Simulation summary

We ran r2SCAN+rVV10 with HSE06 band edges on CuPd (110) on top of alumina (11−20) (corundum structure) and found that its n-type SBH is 3.49 eV. When the iridium/a-HfSiO4 interface is calculated with r2SCAN with HSE06 band edges (remark: a learned potential made the glass; doubtful), the p-type SBH is 3.61 eV. We ran r2SCAN+rVV10 on orthorhombic Sr3P4 (100) covered by orthorhombic silicon diselenide (010), lattice match 3 and found that its minimum distance across the interface d_min is 2.17 Å. We ran r2SCAN+rVV10 on gallium selenide monolayer/PdBi2 and found that its unrelaxed W_sep is 0.270 J/m^2, its height of the monolayer above the substrate surface is 3.64 Å, its contact work function is 3.80 eV and its shift of the vacuum level caused by the 2D overlayer is 0.0478 eV. We ran HSE06+SOC on the In0.75Al0.25As0.3125P0.125Sb0.5625/Hg0.3125Mg0.6875Se0.25Te0.75 heterojunction, (110) orientation, at the in-plane lattice constant of MgSe0.1875Te0.8125 (remark: this method failed a lab check: barrier for electrons) and found that its electron barrier from the first layer into the second layer is 0.523 eV. We ran r2SCAN+rVV10 with HSE06 band edges on lead (111) on top of ZrO2-ended barium zirconate (001) (cubic perovskite type) and found that its n-type SBH is 1.73 eV. When tetragonal AlCoMn in I4mm (transition: Curie) is calculated with r2SCAN linear response, Monte Carlo, the Curie temperature from linear response is 1041 K. When an orthorhombic AlCdF6Na(011) slab in Pnma is calculated with DFT-r2SCAN, the ionization potential (IP) is 8.73 eV. When hexagonal beryllium (0001) on top of rhombohedral Ga7Te10 (01-12) is calculated with r2SCAN+rVV10 with HSE06 band edges (remark: this method failed a lab check: a barrier's change between two metals on one substrate), the n-type SBH is 0.888 eV and the p-type SBH is 0.599 eV. We ran r2SCAN+rVV10 on Im-3m Li(110) on P6/mmm NbAu2(10-11) and found that its work per unit area to separate the interface into two free surfaces is 2.54 J/m^2, its minimum distance across the interface d_min is 2.52 Å and its contact potential is -1.54 eV. We ran r2SCAN+rVV10 with HSE06 band edges on the orthorhombic BiGaO3 (010)/rhombohedral Sb2Te2Se (0001) interface and found that its hole barrier from the film into the substrate is -0.713 eV and its electron barrier from the substrate into the film is 2.02 eV. When rhombohedral nickel subsulfide (10-11) on top of rhombohedral calcium cyanamide (01-12) is calculated with r2SCAN+rVV10 with HSE06 band edges (remark: this method failed a lab check: a barrier's change between two metals on one substrate), the n-type SBH is 3.03 eV and the p-type SBH is 1.83 eV. We ran r2SCAN+rVV10 on R-3c Zr3O(0001) on R-3m Bi2Te3(0001) (remark: this method failed a lab check: work of separation) and found that its work per unit area to separate the interface into two free surfaces is 2.31 J/m^2. When R-3m Ge4As2Te7(0001) on P-3m1 BaMg2As2(0001) is calculated with r2SCAN+rVV10, the work per unit area to separate the interface into two free surfaces is 0.467 J/m^2 and the minimum distance across the interface d_min is 2.94 Å. When gadolinium monosilicide/silicon (110) is calculated with r2SCAN with HSE06 band edges (remark: this method failed a lab check: a barrier's change between two contacts on one III–V crystal; this method failed a lab check: a barrier's change between two nitrides or other such compounds on Si or Ge; 4f levels left out), the n-type SBH is 0.468 eV and the p-type SBH is 0.651 eV. We ran r2SCAN+rVV10 on orthorhombic sodium magnesium fluoride (010) covered by tetragonal NbGa3 (001) and found that its minimum distance across the interface d_min is 2.35 Å and its interface dipole potential step ΔV is 1.33 eV.